Formula	Space group	Case	Theory	Remark	E_form [eV]
NbZn2Ga	P4/mmm	neutral Ga_Nb, 32-atom supercell, referenced to the pure elements	optB88-vdW	doubtful: it includes the strain energy of another functional's geometry	2.31
YRhPtSi2	I-4m2	neutral Si-on-Rh antisite, 25-atom cell, from the pure elements	hybrid DFT (HSE06)	doubtful: it includes the strain energy of another functional's geometry	2.56
BaIrAlO6	P312	neutral Ar_i, 54-atom supercell, referenced to the pure elements	DFT (PBEsol)	-	1.90
InGa7Se4S4	Pm	neutral Ga interstitial, 32-atom cell, from the pure elements	vdW-DF3-opt1	doubtful: it includes the strain energy of another functional's geometry	1.54
YB	R-3m	neutral V_B, 28-atom simulation cell, B-rich chemical potentials	MACE-MPA-0 (machine-learned potential)	-	1.50
Sb4SSeTe4	-	neutral Te vacancy (site 1 of 4) in a sheet, 20-atom cell, from the pure elements	DFT (PBEsol)	-	1.67
Ba2PdZn3Ga4	P-4m2	neutral Pd_Zn (4-fold site), 30-atom supercell, referenced to the pure elements	DFT (r2SCAN)	-	-0.86
In3GaP3As	Amm2	neutral P vacancy (next to 4 In), 32-atom cell, from the pure elements	DFT (r2SCAN)	-	2.59
RhZn7	Fm-3m	neutral Rh-on-Zn antisite (next to 12 Zn), 32-atom cell, Rh-rich	mBEEF	doubtful: it includes the strain energy of another functional's geometry	-1.55
SrGe2I6	-	neutral V_I (next to 3 Ge) in a sheet, 27-atom supercell, referenced to the pure elements	PET-OMat-S (machine-learned potential)	-	1.97
Sc5Bi4Te	I4/m	neutral V_Bi, 30-atom supercell, referenced to the pure elements	r2SCAN+D3(BJ)	-	3.42
Fe7CoB4	Amm2	neutral Co_Fe (site 5 of 5), 36-atom supercell, referenced to the pure elements	hybrid DFT (HSE06)	doubtful: it includes the strain energy of another functional's geometry	0.11
Sc2InN	Cmcm	neutral V_N, 32-atom supercell, referenced to the pure elements	DFT (PBEsol)	-	4.48
Cu4In3Sn	Pmm2	neutral V_Cu (next to 2 Cu, 3 In and 4 Sn), 32-atom supercell, referenced to the pure elements	SevenNet-0 (machine-learned potential)	-	0.09
Ge5S2Se2Te	Cm	neutral Te-on-Se antisite (site 2 of 2), 30-atom cell, from the pure elements	hybrid DFT (HSE06)	doubtful: it includes the strain energy of another functional's geometry	0.48
Pb2HfTiO6	Cm	neutral V_O (site 2 of 4), 30-atom supercell, referenced to the pure elements	DFT (PBEsol)	-	5.09
Ba2ZnNAs	P21/m	neutral As interstitial, 30-atom cell, from the pure elements	hybrid DFT (HSE06)	doubtful: it includes the strain energy of another functional's geometry	1.82
Cd3AsCl2Br	Pm	neutral V_Br, 28-atom supercell, referenced to the pure elements	hybrid DFT (HSE06)	doubtful: it includes the strain energy of another functional's geometry	3.53
GaAl4Se7	Pmn21	neutral Al-on-Se antisite (site 1 of 4), 24-atom cell, from the pure elements	MACE-MPA-0 (machine-learned potential)	-	2.00
Ag2CuSnS4	I-4	neutral Sn_Ag (site 1 of 2), 32-atom supercell, referenced to the pure elements	DFT (r2SCAN)	-	-0.82
HfZrO2Se2	Pmm2	neutral H_i, 24-atom supercell, referenced to the pure elements	rev-vdW-DF2	doubtful: it includes the strain energy of another functional's geometry	0.04
LaCoAs2	P4/nmm	neutral As_Co, 32-atom supercell, referenced to the pure elements	DFT (PBEsol)	-	1.95
Mg2Cd3HgS6	Cm	neutral Hg_Mg (site 2 of 2), 36-atom supercell, referenced to the pure elements	MACE-MPA-0+D3(BJ) (machine-learned potential)	-	2.62
La2PdZnO6	R-3	neutral Pd_La, 30-atom supercell, referenced to the pure elements	SevenNet-l3i5 (machine-learned potential)	-	9.04